Computed values

Task: estimate the DFT-PBEsol result for cubic MoCs₂Br₆ [Fm-3m, No. 225].
Answer: net magnetization 0.2 μB/atom

Task: estimate the DFT-PBEsol result for cubic AlNiCuHf [F-43m, No. 216] (on the lattice of HfPdNiAl).
Answer: net magnetization 0.0 μB/atom

Task: estimate the DFT-PBEsol result for trigonal Al₂Fe₇ [P-3m1, No. 164].
Answer: net magnetization 1.5 μB/atom

Q: What does hybrid DFT (HSE06) give for trigonal FeSc₅Te₆ [P-31m, No. 162]?
A: The net magnetization is 0.2 μB/atom.

Q: What does HISS give for VCu7 [Fm-3m]?
A: The net magnetization is 0.4 μB/atom.

Q: What does DFT (r2SCAN) give for tetragonal VGdO₄ [P4/nbm, No. 125] (-2% uniaxial strain along [110])?
A: The net magnetization is 1.2 μB/atom.

Q: What does RS-DDH give for SrMnF6 [R-3m]?
A: The net magnetization is 0.4 μB/atom.

Q: What does HSE12 give for monoclinic NiCu₂Pt₆Co₃ [C2/m, No. 12]?
A: The net magnetization is 0.8 μB/atom.

Task: estimate the hybrid DFT (HSE06) result for orthorhombic FeMgO₄ [Pnc2, No. 30].
Answer: net magnetization 0.3 μB/atom

Task: estimate the hybrid DFT (HSE06) result for cubic GaRuBa₂O₆ [Fm-3m, No. 225] (remark: not the ground state).
Answer: net magnetization 0.3 μB/atom

Task: estimate the DFT (r2SCAN) result for monoclinic RuRb₄O₄ [C2/m, No. 12].
Answer: net magnetization 0.2 μB/atom

Q: What does DFT (r2SCAN) give for tetragonal CoNbTiSi₂ [I-4m2, No. 119] (at 7.5 GPa)?
A: The net magnetization is 0.5 μB/atom.

Task: estimate the DFT (LDA) result for La6MnZnN2 [I4/mmm] (+2.4% biaxial strain in the (110) plane).
Answer: net magnetization 0.4 μB/atom

Q: What does hybrid DFT (HSE06) give for MnCo2Pd [P4mm]?
A: The net magnetization is 2.1 μB/atom.

Task: estimate the DFT (r2SCAN) result for L21 GaNi₂Mn.
Answer: net magnetization 1.2 μB/atom
In experiments on it, the saturation moment per atom is 1.05 μB.

Q: What does vdW-DF-C09 give for triclinic RuLaBa₂O₆ [P-1, No. 2] (+1% biaxial strain in the (100) plane) (remark: not the ground state)?
A: The net magnetization is 0.3 μB/atom.